- Li2O9Si4 (space group #14): r2SCAN elastic shear modulus 40.4 GPa, Young's modulus 98.8 GPa
- GdCu5In (space group R-3m), (11-26) surface: r2SCAN WF 3.88 eV
- Cs20Cu8MoNa2Nb8Te40Ti (space group #5): r²SCAN+rVV10 crystal density 4.88 g/cm3, formation energy with respect to competing phases 31 meV per atom, energy of cohesion 3.53 eV per atom
- AcGe3Os (space group #223): r2SCAN elastic shear modulus 25 GPa, Young's modulus 70 GPa
- (112) Hf2KN3 surface (space group #139): PBEsol surface energy γ 1.65 J/m²
- tetragonal WO3 (space group P4/ncc): r2SCAN r2SCAN electronic dielectric constant 5.89 [lab value: WO3 (P21/c): electronic permittivity 5 (300 K)]
- Ag3PSe4 (space group #31): r2SCAN elastic shear modulus 13 GPa, Young's modulus 34 GPa
- Hf3K4N16Ti9 (space group #6), compare: mixture: PBEsol DFT energy gap at the PBEsol level 0.00 eV